Simulation summary

According to AM05, Ni2FeMn (space group C2/m) (under uniaxial strain of +1% in the [100] direction) (remark: not the ground state) has a density of states within about 0.2 eV of the Fermi level of 1.545 states/eV per atom, a mean Fermi velocity of 2.161 10⁵ m/s, a spin polarisation near the Fermi level of 5.38 % and a largest spin moment on one atom of 2.165 μB. At the DFT-PBEsol level, molybdenum mononitride (space group P6_3/mmc) (+3% [11-20]/[1-100] shear strain) shows a density of states within about 0.2 eV of the Fermi level of 0.386 states/eV per atom, an energy relative to the unstrained cell of 6.088 meV/atom and a shear stress of 6.350 GPa. At the revPBE level, TaTiO4 (space group Cmmm) shows a density of states within about 0.2 eV of the Fermi level of 0.503 states/eV per atom, a spin polarisation near the Fermi level of 49.75 % and a largest spin moment on one atom of 0.395 μB. At the DFT-PBE level, Pd3AuCu4 (space group Pmm2) (-2% uniaxial strain along [001]) (remark: doubtful: the k-mesh, or the interpolation on it, may be too coarse) shows a density of states within about 0.2 eV of the Fermi level of 0.418 states/eV per atom. According to SCAN, TaW3Ag (space group Cm) (at 5 GPa) has a density of states within about 0.2 eV of the Fermi level of 0.599 states/eV per atom. According to rev-vdW-DF2, Sn2InAu (space group P-3m1) has a density of states within about 0.2 eV of the Fermi level of 0.357 states/eV per atom and a mean Fermi velocity of 9.311 10⁵ m/s. At the DFT-PBEsol level, FeCoPtNi (space group Pmmm) (+2.4% biaxial strain in the (010) plane) shows a density of states within about 0.2 eV of the Fermi level of 0.744 states/eV per atom, a mean Fermi velocity of 3.580 10⁵ m/s, a spin polarisation near the Fermi level of -42.48 %, a largest spin moment on one atom of 2.867 μB, an energy relative to the unstrained cell of 10.86 meV/atom and a mean in-plane stress, positive in tension of 5.748 GPa. At the DFT-PBE level, CrFeB8 (space group C2/m) shows a density of states within about 0.2 eV of the Fermi level of 0.117 states/eV per atom. According to DFT-PBEsol, KSnS2 (space group R-3m) (+3% uniaxial strain along [0001]) has a density of states within about 0.2 eV of the Fermi level of 0.702 states/eV per atom, a mean Fermi velocity of 2.592 10⁵ m/s, an energy relative to the unstrained cell of 3.598 meV/atom and a uniaxial stress, positive in tension of 1.636 GPa. According to revPBE, PbGeCO (space group R3m) has a density of states within about 0.2 eV of the Fermi level of 0.077 states/eV per atom. At the DFT-PBE level, WSiC2 (space group P3m1) shows a density of states within about 0.2 eV of the Fermi level of 0.346 states/eV per atom. At the LDA (VWN) level, Al2Ni2CoTi (space group P3m1) (biaxially strained by +3% in the (0001) plane) shows a density of states within about 0.2 eV of the Fermi level of 0.846 states/eV per atom. At the DFT (r2SCAN) level, ZnSn2MgO4 (space group Pmmm) (same cell size and shape as MgCd2ZnO4) shows a density of states within about 0.2 eV of the Fermi level of 0.262 states/eV per atom. According to PBE+D3(BJ), MoReS2Te2 (space group P3m1) (biaxially strained by -0.8% in the (0001) plane) has a density of states within about 0.2 eV of the Fermi level of 0.414 states/eV per atom, an energy relative to the unstrained cell of 1.584 meV/atom and a mean in-plane stress, positive in tension of -1.488 GPa. At the DFT-PBEsol level, Zr2CrN3 (space group I4/mmm) shows a density of states within about 0.2 eV of the Fermi level of 0.323 states/eV per atom, a spin polarisation near the Fermi level of 2.26 % and a largest spin moment on one atom of 2.426 μB. According to DFT (r2SCAN), palladium oxide (space group F-43m) has a density of states within about 0.2 eV of the Fermi level of 1.571 states/eV per atom and a mean Fermi velocity of 3.084 10⁵ m/s. At the DFT (r2SCAN) level, FeMnLa2O6 (space group R-3) (remark: not the ground state) shows a density of states within about 0.2 eV of the Fermi level of 0.200 states/eV per atom, a spin polarisation near the Fermi level of -100 % and a largest spin moment on one atom of 3.868 μB. At the DFT (r2SCAN) level, CdSiN2 (space group P-6m2) (same cell size and shape as ZnSiN2) shows a density of states within about 0.2 eV of the Fermi level of 0.328 states/eV per atom and a mean Fermi velocity of 3.915 10⁵ m/s. According to LAK, A15 Ta3Si (space group Pm-3n) has a density of states within about 0.2 eV of the Fermi level of 0.993 states/eV per atom. According to DFT-PBE, NiPt3Si4 (space group R3) has a density of states within about 0.2 eV of the Fermi level of 0.334 states/eV per atom. At the PW91 level, Ga2Y (space group P6/mmm) shows a density of states within about 0.2 eV of the Fermi level of 0.418 states/eV per atom and a mean Fermi velocity of 6.370 10⁵ m/s. According to DFT-PBEsol, NiCo2Fe3 (space group P-3m1) has a density of states within about 0.2 eV of the Fermi level of 1.212 states/eV per atom, a spin polarisation near the Fermi level of -75.75 % and a largest spin moment on one atom of 2.699 μB. At the DFT-PBE level, ScCsBr2Cl (space group P4/mmm) ((110) in-plane biaxial strain of +2.25%, no out-of-plane cell relaxation) shows a density of states within about 0.2 eV of the Fermi level of 0.591 states/eV per atom. At the DFT-PBE level, L10 CuNi (space group P4/mmm) (+2% uniaxial strain along [100]) (remark: doubtful) shows a density of states within about 0.2 eV of the Fermi level of 1.273 states/eV per atom. At the DFT-PBEsol level, SnZn6Ge (space group Pmm2) shows a density of states within about 0.2 eV of the Fermi level of 0.323 states/eV per atom. According to WC, cobalt aluminide (space group R-3m) has a density of states within about 0.2 eV of the Fermi level of 0.930 states/eV per atom, a mean Fermi velocity of 3.306 10⁵ m/s, a spin polarisation near the Fermi level of -33.92 %, a largest spin moment on one atom of 0.670 μB and an energy relative to the CsCl type structure of 378.6 meV/atom. According to DFT-PBEsol, Fe4CoNi (space group Pm) has a density of states within about 0.2 eV of the Fermi level of 0.933 states/eV per atom, a spin polarisation near the Fermi level of -34.79 % and a largest spin moment on one atom of 2.505 μB. At the DFT (r2SCAN) level, NbZrSr2O6 (space group P4/mmm) shows a density of states within about 0.2 eV of the Fermi level of 0.229 states/eV per atom. According to DFT-PBEsol, HfTaC2 (space group R-3m) has a density of states within about 0.2 eV of the Fermi level of 0.226 states/eV per atom. According to SCAN, ZrHfCr2N4 (space group Cmmm) ((001) in-plane biaxial strain of -4.5%, no out-of-plane cell relaxation) has a density of states within about 0.2 eV of the Fermi level of 0.274 states/eV per atom, a spin polarisation near the Fermi level of -8.47 % and a largest spin moment on one atom of 2.525 μB. At the DFT-PBE level, Co4GeSi (space group P-6m2) shows a density of states within about 0.2 eV of the Fermi level of 1.019 states/eV per atom. At the DFT-PBE level, AlCoLa2O6 (space group P4/mmm) (remark: doubtful) shows a density of states within about 0.2 eV of the Fermi level of 0.200 states/eV per atom and a spin polarisation near the Fermi level of -30.79 %.